{"formula": "a free-standing (-111) film of 6 cation layers cut from monoclinic (P21/c) ZrO2", "case": "bare, doped with 2 Nd for Zr and 1 O vacancy per 44 Å² cell, dopants in the second cation layer", "xc": "r2SCAN+rVV10", "remark": "not checked against measurements; includes a move of the O vacancy to the surface", "avg. effective CN of Nd": 7.3, "average Nd bond length [angstrom]": 2.375, "⟨q_Bader⟩ of Nd [e]": 2.16, "Nd–Nd nearest-neighbour separation [angstrom]": 3.68, "separation of the closest Nd–V_O pair [angstrom]": 4.65, "average change in the vectors between bonded atoms far from any dopant [angstrom]": 0.07}